## CHCHC(ads) → CHC(ads) + CH(ads) on Mo(110)
harmonic transition-state theory on rev-vdW-DF2 results
remark: this method missed its lab check on barriers
lg(k_fwd/s⁻¹) at 200 °C: 9.2
lg(k_fwd/s⁻¹) at 300 °C: 9.9
lg(k_fwd/s⁻¹) at 400 °C: 10.3
log10(k_rev/s⁻¹) at 300 °C, per site at unit coverages: 1.4

## surface reaction RuF5* + Zn* ⟶ RuF4* + ZnF* on the Ru(0001) slab
harmonic transition-state theory on rev-vdW-DF2 results
remark: this method missed its lab check on barriers; the saddle is only one stage's, and another may be higher; DFT didn't follow the whole path
log10 of the forward rate coefficient in s⁻¹ per surface site at 200 °C, for unit coverages of the reactants: 11.8
log10 of the forward rate coefficient in s⁻¹ per surface site at 300 °C, for unit coverages of the reactants: 12.0
log10 of the forward rate coefficient in s⁻¹ per surface site at 400 °C, for unit coverages of the reactants: 12.1
log10(k_rev/s⁻¹) at 300 °C, per site at unit coverages: 6.2

## reaction Rh(acac)3* → Rh(CH3C(O)CHC(CH2)O)(acac)2* + H* on Rh(111) precovered with 7.6 H per nm², 1.57 nm² cell, acac: acetylacetonate
harmonic transition-state theory on optB88-vdW//rev-vdW-DF2 results
remark: the same calculation in rev-vdW-DF2 missed its lab check on clean surfaces' barriers; may be too fast, as any rise to the separated fragments isn't counted
lg(k_fwd/s⁻¹) at 200 °C: 7.0
lg(k_fwd/s⁻¹) at 300 °C: 8.1
lg(k_fwd/s⁻¹) at 400 °C: 8.8

## the reaction N2* → 2 N* on Si-terminated TaSi2(10-12)
harmonic transition-state theory on RPBE//rev-vdW-DF2 results
lg(k_fwd/s⁻¹) at 200 °C: -1.8
lg(k_fwd/s⁻¹) at 300 °C: 0.5
lg(k_fwd/s⁻¹) at 400 °C: 2.2
log10 of the reaction probability per gas-surface collision at 300 °C: -15.5

## dissociation of adsorbed AlH2(acac) into adsorbed AlH2 and adsorbed acetylacetonate on the (111) surface of Ir, acac: acetylacetonate
harmonic transition-state theory on optB88-vdW//rev-vdW-DF2 results
remark: the same calculation in rev-vdW-DF2 missed its lab check on barriers; a bond is so stretched that an adsorbate may be little more than its pieces; the path may rise further; the barrier may be far too high, as the path may not begin at the reactant's lowest pose; only an estimate, as no saddle converged
lg(k_fwd/s⁻¹) at 200 °C: -25.0
lg(k_fwd/s⁻¹) at 300 °C: -18.6
lg(k_fwd/s⁻¹) at 400 °C: -14.2
log10(k_rev/s⁻¹) at 300 °C, per site at unit coverages: -4.0

## the reaction AlH(CH3)2Br* → AlH(CH3)2* + Br* on Al-terminated Al3Ti(110)
harmonic transition-state theory on r2SCAN+rVV10//rev-vdW-DF2 results
remark: the same calculation in rev-vdW-DF2 missed its lab check on barriers
lg(k_fwd/s⁻¹) at 200 °C: 11.0
lg(k_fwd/s⁻¹) at 300 °C: 11.3
lg(k_fwd/s⁻¹) at 400 °C: 11.6
log10(k_rev/s⁻¹) at 300 °C, per site at unit coverages: 11.4

## the reaction Mo(C6H6)* → Mo* + C6H6* on Si-terminated hexagonal MoSi2(10-11)
harmonic transition-state theory on rev-vdW-DF2 results
remark: this method missed its lab check on barriers; the saddle has no imaginary mode on a rigid slab; a much lower path may exist; DFT didn't follow the whole path
lg(k_fwd/s⁻¹) at 200 °C: -17.3
lg(k_fwd/s⁻¹) at 300 °C: -12.0
lg(k_fwd/s⁻¹) at 400 °C: -8.3
log10(k_rev/s⁻¹) at 300 °C, per site at unit coverages: 3.1

## dissociation of Sc(CH3C(CH2)CH3)I2* into ScI2* and CH3C(CH2)CH3* on Al/Sc-terminated Al3Sc(111)
harmonic transition-state theory on RPBE//rev-vdW-DF2 results
lg(k_fwd/s⁻¹) at 200 °C: 0.9
lg(k_fwd/s⁻¹) at 300 °C: 2.7
lg(k_fwd/s⁻¹) at 400 °C: 4.0
log10(k_rev/s⁻¹) at 300 °C, per site at unit coverages: 5.0

## Ti(C2H4)(CH3)Cl2* → Ti(CH3)Cl2* + C2H4* on the Al-terminated γ-TiAl (110) surface
harmonic transition-state theory on RPBE//rev-vdW-DF2 results
lg(k_fwd/s⁻¹) at 200 °C: 7.2
lg(k_fwd/s⁻¹) at 300 °C: 8.2
lg(k_fwd/s⁻¹) at 400 °C: 9.0

## dissociation of adsorbed HCO into adsorbed CH and O on Ni/Si-terminated NiSi(010) (b < a < c setting)
harmonic transition-state theory on optB88-vdW//rev-vdW-DF2 results
remark: the same calculation in rev-vdW-DF2 missed its lab check on barriers
lg(k_fwd/s⁻¹) at 200 °C: 3.4
lg(k_fwd/s⁻¹) at 300 °C: 5.2
lg(k_fwd/s⁻¹) at 400 °C: 6.4
log10(k_rev/s⁻¹) at 300 °C, per site at unit coverages: -5.5

## splitting of IrH(PF3)* into IrH* + PF3* on the mixed aluminum/iridium-terminated IrAl(110) surface
harmonic transition-state theory on RPBE//rev-vdW-DF2 results
remark: only an estimate, as no saddle converged
lg(k_fwd/s⁻¹) at 200 °C: -1.4
lg(k_fwd/s⁻¹) at 300 °C: 1.0
lg(k_fwd/s⁻¹) at 400 °C: 2.7
log10(k_rev/s⁻¹) at 300 °C, per site at unit coverages: 4.4

## the reaction SiH2Br2* → SiHBr2* + H* on Si-terminated tetragonal WSi2(112)
harmonic transition-state theory on rev-vdW-DF2 results
remark: this method missed its lab check on barriers
lg(k_fwd/s⁻¹) at 200 °C: 6.9
lg(k_fwd/s⁻¹) at 300 °C: 7.8
lg(k_fwd/s⁻¹) at 400 °C: 8.5
log10(k_rev/s⁻¹) at 300 °C, per site at unit coverages: -3.1
log10 of the reaction probability per gas-surface collision at 300 °C: -4.8

## reaction TiI4* + SiI3* → TiI3* + SiI4* on the Si-terminated C54-TiSi2(111) surface
harmonic transition-state theory on rev-vdW-DF2 results
remark: this method missed its lab check on barriers; close to its periodic image, so may depend on the cell's size
log10 of the forward rate coefficient in s⁻¹ per surface site at 200 °C, for unit coverages of the reactants: 4.0
log10 of the forward rate coefficient in s⁻¹ per surface site at 300 °C, for unit coverages of the reactants: 5.5
log10 of the forward rate coefficient in s⁻¹ per surface site at 400 °C, for unit coverages of the reactants: 6.6
log10(k_rev/s⁻¹) at 300 °C, per site at unit coverages: 10.8

## elementary step Mo(NH)F3* → MoNF3* + H* on β-Mo2N(001) (Mo/N termination)
harmonic transition-state theory on RPBE//rev-vdW-DF2 results
lg(k_fwd/s⁻¹) at 200 °C: 3.0
lg(k_fwd/s⁻¹) at 300 °C: 4.8
lg(k_fwd/s⁻¹) at 400 °C: 6.1
log10(k_rev/s⁻¹) at 300 °C, per site at unit coverages: 3.7

## Cl loss from SiCl2N(C(CH3)(NCH3))(CH3)* to give SiClN(C(CH3)(NCH3))(CH3)* + Cl* on the Ru/Si-terminated (110) facet of RuSi (CsCl prototype)
harmonic transition-state theory on r2SCAN+rVV10//rev-vdW-DF2 results
remark: the same calculation in rev-vdW-DF2 missed its lab check on barriers
lg(k_fwd/s⁻¹) at 200 °C: 3.6
lg(k_fwd/s⁻¹) at 300 °C: 5.0
lg(k_fwd/s⁻¹) at 400 °C: 6.0
log10(k_rev/s⁻¹) at 300 °C, per site at unit coverages: 7.1

## surface reaction SiN(CH3)2* + H* → HN(CH3)2* + Si* on the Si-terminated CoSi2(111) surface
harmonic transition-state theory on RPBE//rev-vdW-DF2 results
log10 of the forward rate coefficient in s⁻¹ per surface site at 200 °C, for unit coverages of the reactants: -0.8
log10 of the forward rate coefficient in s⁻¹ per surface site at 300 °C, for unit coverages of the reactants: 1.7
log10 of the forward rate coefficient in s⁻¹ per surface site at 400 °C, for unit coverages of the reactants: 3.5
log10(k_rev/s⁻¹) at 300 °C, per site at unit coverages: 5.7

## reaction Al(EtCp)(CH3)2* → Al(CH3)2* + (EtCp)* on Al/Co-terminated CoAl(110)
harmonic transition-state theory on RPBE//rev-vdW-DF2 results
remark: may include the slab's own magnetism; only an estimate, as no saddle converged
lg(k_fwd/s⁻¹) at 200 °C: 13.0
lg(k_fwd/s⁻¹) at 300 °C: 13.1
lg(k_fwd/s⁻¹) at 400 °C: 13.1
log10(k_rev/s⁻¹) at 300 °C, per site at unit coverages: 5.4
log10 of the reaction probability per gas-surface collision at 300 °C: -4.7

## reaction AlH(N(CH3)2)2* → Al(N(CH3)2)2* + H* on Al-terminated Al3Ta(110)
harmonic transition-state theory on rev-vdW-DF2 results
remark: this method missed its lab check on barriers; no saddle was found on the path
lg(k_fwd/s⁻¹) at 200 °C: 5.9
lg(k_fwd/s⁻¹) at 300 °C: 7.4
lg(k_fwd/s⁻¹) at 400 °C: 8.4
log10 of the reaction probability per gas-surface collision at 300 °C: 0.0

## reaction Ti(N(CH3)2)* → Ti(CH3NCH2)* + H* on Si/Ti-terminated Ti5Si3(0001)
harmonic transition-state theory on rev-vdW-DF2 results
remark: this method missed its lab check on barriers; the program warned about an electronic state
lg(k_fwd/s⁻¹) at 200 °C: 13.0
lg(k_fwd/s⁻¹) at 300 °C: 13.1
lg(k_fwd/s⁻¹) at 400 °C: 13.1
log10(k_rev/s⁻¹) at 300 °C, per site at unit coverages: -1.4

## the reaction CHNH2* → NH2* + CH* on Si-terminated ZrSi2(021) (axes c < a < b)
harmonic transition-state theory on r2SCAN+rVV10//rev-vdW-DF2 results
remark: the same calculation in rev-vdW-DF2 missed its lab check on barriers
lg(k_fwd/s⁻¹) at 200 °C: -1.3
lg(k_fwd/s⁻¹) at 300 °C: 1.2
lg(k_fwd/s⁻¹) at 400 °C: 3.0
log10(k_rev/s⁻¹) at 300 °C, per site at unit coverages: -14.0

## the reaction SiN* → N* + Si* on Si-terminated MnP-type RhSi(011) (axes b < a < c)
harmonic transition-state theory on RPBE//rev-vdW-DF2 results
lg(k_fwd/s⁻¹) at 200 °C: 0.6
lg(k_fwd/s⁻¹) at 300 °C: 2.8
lg(k_fwd/s⁻¹) at 400 °C: 4.3
log10(k_rev/s⁻¹) at 300 °C, per site at unit coverages: 8.3

## the reaction CH2C* → CHC* + H* on Si-terminated NbSi2(10-12)
harmonic transition-state theory on RPBE//rev-vdW-DF2 results
lg(k_fwd/s⁻¹) at 200 °C: 5.9
lg(k_fwd/s⁻¹) at 300 °C: 7.1
lg(k_fwd/s⁻¹) at 400 °C: 7.9
log10(k_rev/s⁻¹) at 300 °C, per site at unit coverages: 5.5

## Ta(NH2)F_ads → Ta(HF)(NH)_ads on TaN(10-11) (ε phase, N surface termination)
harmonic transition-state theory on r2SCAN+rVV10//rev-vdW-DF2 results
remark: the same calculation in rev-vdW-DF2 missed its lab check on barriers
lg(k_fwd/s⁻¹) at 200 °C: -13.2
lg(k_fwd/s⁻¹) at 300 °C: -8.4
lg(k_fwd/s⁻¹) at 400 °C: -5.1
base-10 logarithm of the reverse reaction rate constant in s⁻¹ at 300 °C: 10.5

## reaction Al(dmap)Cl* → AlCl* + dmap* on Al-terminated θ-CuAl2(001), dmap: 1-dimethylamino-2-propoxide
harmonic transition-state theory on RPBE//rev-vdW-DF2 results
remark: DFT didn't follow the whole path
lg(k_fwd/s⁻¹) at 200 °C: -2.2
lg(k_fwd/s⁻¹) at 300 °C: 0.4
lg(k_fwd/s⁻¹) at 400 °C: 2.2
log10(k_rev/s⁻¹) at 300 °C, per site at unit coverages: 6.0

## SiH2Cl2* → SiH2Cl* + Cl* on W(110)
harmonic transition-state theory on r2SCAN+rVV10//rev-vdW-DF2 results
remark: the same calculation in rev-vdW-DF2 missed its lab check on barriers; it probably has a faster way to split
lg(k_fwd/s⁻¹) at 200 °C: 12.4
lg(k_fwd/s⁻¹) at 300 °C: 12.5
lg(k_fwd/s⁻¹) at 400 °C: 12.6
log10(k_rev/s⁻¹) at 300 °C, per site at unit coverages: 4.6
log10 of the reaction probability per gas-surface collision at 300 °C: 0.0

## the reaction cyclo[CH(SiI)CHCHCHCH]* → cyclo[CH(Si)CHCHCHCH]* + I* on Co/Si-terminated CoSi(100)
harmonic transition-state theory on RPBE//rev-vdW-DF2 results
lg(k_fwd/s⁻¹) at 200 °C: 8.0
lg(k_fwd/s⁻¹) at 300 °C: 9.0
lg(k_fwd/s⁻¹) at 400 °C: 9.7
log10(k_rev/s⁻¹) at 300 °C, per site at unit coverages: 10.6

## CH3C(CH3)N* → CH3C(CH2)N* + H* on Ni(111)
harmonic transition-state theory on r2SCAN+rVV10//rev-vdW-DF2 results
remark: the same calculation in rev-vdW-DF2 missed its lab check on barriers
lg(k_fwd/s⁻¹) at 200 °C: 4.5
lg(k_fwd/s⁻¹) at 300 °C: 5.9
lg(k_fwd/s⁻¹) at 400 °C: 6.8
log10(k_rev/s⁻¹) at 300 °C, per site at unit coverages: 7.0

## the reaction SiCl2CH2CHCH2* → SiClCH2CHCH2* + Cl* on Si-terminated NiSi2(111)
harmonic transition-state theory on r2SCAN+rVV10//rev-vdW-DF2 results
remark: the same calculation in rev-vdW-DF2 missed its lab check on barriers
lg(k_fwd/s⁻¹) at 200 °C: 5.2
lg(k_fwd/s⁻¹) at 300 °C: 6.5
lg(k_fwd/s⁻¹) at 400 °C: 7.4
log10(k_rev/s⁻¹) at 300 °C, per site at unit coverages: 4.6

## H atom transfer from adsorbed NH2 to the Al-terminated RuAl(100) surface, leaving NH*
harmonic transition-state theory on RPBE//rev-vdW-DF2 results
lg(k_fwd/s⁻¹) at 200 °C: -1.7
lg(k_fwd/s⁻¹) at 300 °C: 0.9
lg(k_fwd/s⁻¹) at 400 °C: 2.8
log10(k_rev/s⁻¹) at 300 °C, per site at unit coverages: 6.4